Calculated properties

compound & space group & case & method & remark & result \\
\hline
corundum-type indium oxide & - & - & DFT (PBEsol) & - & max. Γ phonon freq. (computed cell) 588.8 1/cm \\
Ge$_4$TeS$_3$ & R3m, No. 160 & - & DFT (PBE) & - & max. Γ phonon freq. (computed cell) 306.3 1/cm \\
In$_4$Sb$_3$As & P$\bar{4}$3m, No. 215 & - & PET-MAD-S 1.6 (machine-learned potential) & - & max. Γ phonon freq. (computed cell) 192.4 1/cm; energy relative to the composition-weighted average of InAs and InSb in their F$\bar{4}$3m forms 17.59 meV/atom \\
ZrTiSnSiO8 & I-4m2 & - & DFT (PBE) & - & max. Γ phonon freq. (computed cell) 897.6 1/cm; hole eff. mass (directional harmonic avg.) 3.674 m_e \\
Al$_4$P$_3$As & Cm, No. 8 & - & r2SCAN meta-GGA & - & max. Γ phonon freq. (computed cell) 435.3 1/cm \\
VNbO$_5$ & P2/m, No. 10 & - & PET-OMat-S (machine-learned potential) & - & max. Γ phonon freq. (computed cell) 985.4 1/cm \\
TaTe4 & P4/mcc & - & DFT (PBEsol) & doubtful: the k-mesh, or the interpolation on it, may be too coarse & max. Γ phonon freq. (computed cell) 181.4 1/cm \\
Ni4Pt2RuCoSi8 & Cm, monoclinic & - & PET-OMat-S (machine-learned potential) & - & max. Γ phonon freq. (computed cell) 430.3 1/cm; energy relative to the composition-weighted average of CoPtNi$_2$Si$_4$ and RuPtNi$_2$Si$_4$ in their Pm forms 5.824 meV/atom \\
Al2 Ga1 In1 N2 P2 & Pm & - & DFT (PBE) & - & max. Γ phonon freq. (computed cell) 548.0 1/cm; energy relative to the composition-weighted average of InGaAl$_2$N$_4$ and InGaAl$_2$P$_4$ in their Pm forms 207.0 meV/atom \\
Li$_2$CdCl$_4$ & Fd$\bar{3}$m, No. 227 & - & DFT (PBE) & - & max. Γ phonon freq. (computed cell) 322.5 1/cm; Poisson's ratio (Hill) 0.346; longitudinal sound velocity v$_l$ (polycrystalline) 3.901 km/s; shear sound speed (polycrystalline) 1.893 km/s; Θ$_D$ (elastic) 225.1 K \\
zinc-blende SiGe & - & - & DFT (PBE) & - & max. Γ phonon freq. (computed cell) 400.4 1/cm \\
lanthanum nitride (LaN) & Fm$\bar{3}$m, No. 225 & - & DFT-LDA & - & max. Γ phonon freq. (computed cell) 200.4 1/cm \\
HfZrTi$_2$O$_8$ & P2, No. 3 & - & DFT (PBE) & - & max. Γ phonon freq. (computed cell) 788.1 1/cm; energy relative to the composition-weighted average of HfTiO$_4$ and ZrTiO$_4$ in their P2/c forms 0.143 meV/atom \\
AlGaSb$_2$ & P$\bar{4}$m2, No. 115 & - & PET-OMat-S (machine-learned potential) & - & max. Γ phonon freq. (computed cell) 318.8 1/cm; energy relative to the composition-weighted average of GaSb and AlSb in their F$\bar{4}$3m forms 1.929 meV/atom \\
Ge2CSi3N8 & Pm & - & SevenNet-l3i5 (machine-learned potential) & - & max. Γ phonon freq. (computed cell) 1049 1/cm \\
GaIn$_3$O$_6$ & R3, No. 146 & - & DFT (PBEsol) & - & max. Γ phonon freq. (computed cell) 607.9 1/cm \\
AgAuRe$_2$O$_8$ & I$\bar{4}$, No. 82 & - & MACE-MPA-0 (machine-learned potential) & - & max. Γ phonon freq. (computed cell) 931.2 1/cm \\
KAlTe$_2$ & I4/mcm, No. 140 & - & PBE+D3(BJ) & - & max. Γ phonon freq. (computed cell) 338.6 1/cm \\
Hg$_2$SeS & P$\bar{4}$m2, No. 115 & - & Stillinger-Weber (force field) & - & max. Γ phonon freq. (computed cell) 338.2 1/cm; energy relative to the composition-weighted average of HgS and HgSe in their F$\bar{4}$3m forms 3.658 meV/atom \\
TaNbW$_2$S$_8$ & Cmm2, No. 35 & - & PET-MAD-S 1.6 (machine-learned potential) & - & max. Γ phonon freq. (computed cell) 502.2 1/cm \\
Si$_7$Ge & P$\bar{4}$3m, No. 215 & - & r2SCAN meta-GGA & - & max. Γ phonon freq. (computed cell) 506.7 1/cm; ΔH$_{mix}$ from the Fd$\bar{3}$m end members Si and Ge 6.407 meV/atom \\
SnGeBi$_2$Sb$_2$Te$_8$ & P2, No. 3 & - & PET-OMat-S (machine-learned potential) & - & max. Γ phonon freq. (computed cell) 148.9 1/cm \\
BaSrHfTiO$_6$ & I$\bar{4}$, No. 82 & - & DFT (PBEsol) & - & max. Γ phonon freq. (computed cell) 807.3 1/cm \\
HfSTe & - & ultrathin sheet & PET-MAD-S 1.6 (machine-learned potential) & - & max. Γ phonon freq. (computed cell) 284.7 1/cm \\
Mg2Cd2CaZnO6 & Cm & - & r2SCAN meta-GGA & - & max. Γ phonon freq. (computed cell) 593.1 1/cm \\
TaNbTe$_8$ & P422, No. 89 & - & r2SCAN meta-GGA & doubtful: the k-mesh, or the interpolation on it, may be too coarse & max. Γ phonon freq. (computed cell) 215.3 1/cm \\
ScGaAs$_2$ & P3m1, No. 156 & - & DFT (PBEsol) & - & max. Γ phonon freq. (computed cell) 275.7 1/cm \\
Be2SeS & P-4m2 & - & optB88-vdW & - & max. Γ phonon freq. (computed cell) 637.1 1/cm; energy relative to the composition-weighted average of BeSe and BeS in their F$\bar{4}$3m forms 18.59 meV/atom \\
BaSrCaReS$_6$ & I$\bar{4}$, No. 82 & - & PET-OMat-S (machine-learned potential) & - & max. Γ phonon freq. (computed cell) 399.2 1/cm \\
gallium antimonide (GaSb) & - & - & MACE-MPA-0 (machine-learned potential) & - & max. Γ phonon freq. (computed cell) 199.4 1/cm \\
MgZn2HgSe4 & Pmm2 & - & DFT-LDA & - & max. Γ phonon freq. (computed cell) 319.6 1/cm \\
HfZr$_2$S$_6$ & - & ultrathin sheet & PET-MAD-S 1.6 (machine-learned potential) & - & max. Γ phonon freq. (computed cell) 329.3 1/cm \\